Calculated properties

GaSF (No. 160), atomically thin sheet, 3 layers
functional: LDA
remark: doubtful
E_vac − EF: 3.4 eV

(110) Co2NbMg surface (No. 225), 6.3 Å film
functional: HISS
E_vac − EF: 4.4 eV

AlGaZn2Ca, thin film exposing the (100) face, about 10 Å thick ({100} on the underlying tetragonal axes), with Sn for the outermost Al
functional: LDA
E_vac − EF: 3.9 eV

(100) Zn2Mg2Sr surface (No. 139), 8.8 Å film
functional: r2SCAN
E_vac − EF: 3.3 eV

(010) Sn2Ag2Ba3 surface (No. 12), 4.9 Å film
functional: AM05
E_vac − EF: 0.6 eV

(0001) Zn2Co3Ge2 surface (No. 166), 6.4 Å film
functional: r2SCAN
E_vac − EF: 3.9 eV

(101) Cu3ScY2 surface (No. 123), 15.9 Å film
functional: HSE06
E_vac − EF: 3.3 eV

BiNbZr3, thin film exposing the (001) face, about 11 Å thick (on the ordered crystal's own axes), with Sn for the outermost Bi
functional: r2SCAN
E_vac − EF: 4.3 eV

Sb4Se3Te3 (Immm), (010) surface, 9.1 Å film
functional: r2SCAN
E_vac − EF: 4.3 eV

CuAg8, thin film exposing the (100) face, about 9 Å thick ({731} on the underlying cubic axes), with Au for the outermost Ag
functional: r2SCAN
E_vac − EF: 4.5 eV

Co (P6/mmm), (0001) surface, 4.0 Å film
functional: PBEsol+SOC
E_vac − EF: 5.0 eV
measured: Co (P63/mmc): work function 5.2 eV (single crystal, (0001) face, angle-resolved photoemission)

TaSiP (P4/nmm), (100) surface, 6.8 Å film
functional: r2SCAN+SOC
E_vac − EF: 4.7 eV